DFT results

| Compound | Space group | Functional | Volume [Å³ per atom] |
|---|---|---|---|
| ordered Sc0.5Al0.5N | P3m1 | PBE | 13 |
| ordered In0.5Ga0.5P | P-4m2 | r2SCAN | 23 |